Computed values

crystal, theory, remark, result
a single P adatom on monolayer 1T-SnS2, r2SCAN+rVV10, this method missed its lab check on barriers; may depend on the cell and k-mesh, activation energy for adatom hopping along the easiest direction 0.291 eV
one adsorbed S atom on an W(110) substrate, PBEsol, the same calculation in r2SCAN+rVV10 missed its lab check on barriers, activation energy for adatom hopping along the easiest direction 0.697 eV
Cr_1 on clean GaN(10-10), PBEsol, "the same calculation in r2SCAN+rVV10 missed its lab check on barriers; the adatom is metastable, as it's lower once it enters or rearranges the surface; assumes that the spin changes freely along the path", activation energy for adatom hopping along the easiest direction 0.358 eV; hopping barrier in the direction with the second-lowest diffusion barrier 1.369 eV
isolated Cr atom on a single WSe2 layer, r2SCAN+rVV10, this method missed its lab check on barriers, activation energy for adatom hopping along the easiest direction 0.150 eV
vanadium adatom on copper (100), PBEsol, the same calculation in r2SCAN+rVV10 missed its lab check on barriers, "activation energy for adatom hopping along the easiest direction 0.530 eV; adatom–surface atom exchange barrier, Eex 0.882 eV"
one adsorbed Pd atom on an Ru(0001) substrate, r2SCAN+rVV10, this method missed its lab check on barriers; the program warned about an electronic state, activation energy for adatom hopping along the easiest direction 0.164 eV
isolated Ni atom on 2×1-reconstructed Si(100) with each dimer atom capped by one Cl, HSE06//r2SCAN+rVV10, "the same calculation in r2SCAN+rVV10 missed its lab check on barriers; the adatom is metastable, as it's lower once it enters or rearranges the surface; it may sink or react before it hops; it lies within the top layers, so is no ordinary adatom; the saddle lies beneath the surface", activation energy for adatom hopping along the easiest direction 0.701 eV
one adsorbed Na atom on an Mo(110) substrate, r2SCAN+rVV10, this method missed its lab check on barriers, activation energy for adatom hopping along the easiest direction 0.034 eV
one adsorbed Fe atom on an Mg(0001) substrate, r2SCAN+rVV10, this method missed its lab check on barriers, activation energy for adatom hopping along the easiest direction 0.022 eV
a single Si adatom on Re(0001), PBEsol, the same calculation in r2SCAN+rVV10 missed its lab check on barriers, activation energy for adatom hopping along the easiest direction 0.223 eV
isolated Mn adatom on a 1T-HfSe2 monolayer, rev-vdW-DF2, the same calculation in r2SCAN+rVV10 missed its lab check on barriers; a closer site of lower spin may have been missed, activation energy for adatom hopping along the easiest direction 0.626 eV
"lone W adatom on the Au-alloyed Ta(110) surface, with Au in 25% of top-layer sites", RPBE, not checked against measurements; the added element's arrangement is assumed, "activation energy for adatom hopping along the easiest direction 1.385 eV; adatom–surface atom exchange barrier, Eex 0.750 eV"